Q: What does r2SCAN give for a free-standing 1.12 nm thick (110) film of W (wolfram) (Im$\bar{3}$m, No. 229) (slab of 5 atomic layers, ordered F adlayer (7 atoms/nm²) on the top surface, 300 K, transport along [001]) (remark: not checked against measurements)?
A: The width-normalized ballistic conductance at ΔE$_F$ = -0.2 eV is 13.6 G₀/nm, the width-normalized ballistic conductance at ΔE$_F$ = -0.1 eV is 13.8 G₀/nm, the width-normalized ballistic conductance at ΔE$_F$ = +0.1 eV is 14.9 G₀/nm and the width-normalized ballistic conductance at ΔE$_F$ = +0.2 eV is 15.6 G₀/nm.

Task: estimate the PBEsol + non-self-consistent spin-orbit coupling on rescaled r2SCAN geometries result for a free-standing 1.13 nm thick (11-20) film of MoP (P-6m2) (7 atomic layers, with 5.6 O atoms/nm² adsorbed in an ordered layer on the top face, 300 K, current along [0001]) (remark: not checked against measurements; functionals differ widely on its moments; run without spin, though it may be magnetic).
Answer: width-normalized ballistic conductance at ΔE$_F$ = -0.2 eV 7.62 G₀/nm, width-normalized ballistic conductance at ΔE$_F$ = -0.1 eV 6.73 G₀/nm, width-normalized ballistic conductance at ΔE$_F$ = +0.1 eV 7.72 G₀/nm and width-normalized ballistic conductance at ΔE$_F$ = +0.2 eV 6.79 G₀/nm

Q: What does RPBE on rescaled r2SCAN geometries give for a free-standing 0.44 nm thick (101) film of Al3Zr (I4/mmm) (D023 structure, 9 atomic layers, both faces Al-terminated and cut 0.49 Å above the next Al layer, 300 K, current along [1-1-1]) (remark: not checked against measurements; the relaxation wasn't fully converged; functionals differ widely on its moments)?
A: The width-normalized ballistic conductance at ΔE$_F$ = -0.2 eV is 2.75 G₀/nm, the width-normalized ballistic conductance at ΔE$_F$ = -0.1 eV is 3.16 G₀/nm, the width-normalized ballistic conductance at ΔE$_F$ = +0.1 eV is 2.75 G₀/nm and the width-normalized ballistic conductance at ΔE$_F$ = +0.2 eV is 2.93 G₀/nm.

Task: estimate the RPBE on rescaled r2SCAN geometries result for a free-standing 1.76 nm thick (0001) film of NbSi$_2$ (niobium disilicide) (P6$_2$22, No. 180) (8-atomic-layer film with current flowing along [11$\bar{2}$0] at 300 K) (remark: not checked against measurements).
Answer: width-normalized ballistic conductance at ΔE$_F$ = -0.2 eV 9.08 G₀/nm, width-normalized ballistic conductance at ΔE$_F$ = -0.1 eV 9.33 G₀/nm, width-normalized ballistic conductance at ΔE$_F$ = +0.1 eV 9.66 G₀/nm and width-normalized ballistic conductance at ΔE$_F$ = +0.2 eV 9.42 G₀/nm

Task: estimate the PBEsol on rescaled r2SCAN geometries result for a free-standing 1.73 nm thick (010) film of ZrSi2 (Cmcm) (11 atomic layers, both faces Si-terminated and cut 2.14 Å above the next Zr layer, 300 K, current along [001]) (remark: not checked against measurements).
Answer: width-normalized ballistic conductance at ΔE$_F$ = -0.2 eV 13.3 G₀/nm, width-normalized ballistic conductance at ΔE$_F$ = -0.1 eV 13.4 G₀/nm, width-normalized ballistic conductance at ΔE$_F$ = +0.1 eV 10.8 G₀/nm and width-normalized ballistic conductance at ΔE$_F$ = +0.2 eV 10.1 G₀/nm

Q: What does r2SCAN give for a free-standing 1.46 nm thick (110) film of PtAl$_2$ (platinum dialuminide) (Fm$\bar{3}$m, No. 225) (7-atomic-layer film with current flowing along [1$\bar{1}$0] at 300 K) (remark: not checked against measurements)?
A: The ballistic electrical conductance per unit transverse length is 13.0 G₀/nm, the Sharvin conductance per unit cross section G$_{Sh}$/A is 0.692 ×10¹⁵ S/m², the ballistic conductance per area normalized to the bulk value is 0.777 and the σ/σ$_{bulk}$ (same constant τ) is 0.593.

Q: What does r2SCAN give for a free-standing 0.62 nm thick (010) film of TiSi$_2$ (titanium disilicide) (Fddd, No. 70) (j ∥ [10$\bar{1}$], 300 K, a < b < c setting, 9 layers of atoms, top and bottom cleaved 0.72 Å beyond the next Ti layer to expose Si, top covered with an ordered array of 4.9 F adatoms per nm²) (remark: not checked against measurements)?
A: The ballistic electrical conductance per unit transverse length is 1.90 G₀/nm, the Sharvin conductance per unit cross section G$_{Sh}$/A is 0.239 ×10¹⁵ S/m², the ballistic conductance per area normalized to the bulk value is 0.410, the σ/σ$_{bulk}$ (same constant τ) is 0.170 and the ballistic conductance normalised by that of the bare film for the same transport direction is 0.514.

Q: What does PBEsol + non-self-consistent spin-orbit coupling on rescaled r2SCAN geometries give for a free-standing 1.69 nm thick (111) film of HfN (hafnium(III) nitride) (Fm$\bar{3}$m, No. 225) (13 atomic planes, both outermost planes Hf, [10$\bar{1}$] transport at 300 K) (remark: not checked against measurements; functionals differ widely on its moments)?
A: The width-normalized ballistic conductance at ΔE$_F$ = -0.2 eV is 14.8 G₀/nm, the width-normalized ballistic conductance at ΔE$_F$ = -0.1 eV is 16.0 G₀/nm, the width-normalized ballistic conductance at ΔE$_F$ = +0.1 eV is 17.2 G₀/nm and the width-normalized ballistic conductance at ΔE$_F$ = +0.2 eV is 15.6 G₀/nm.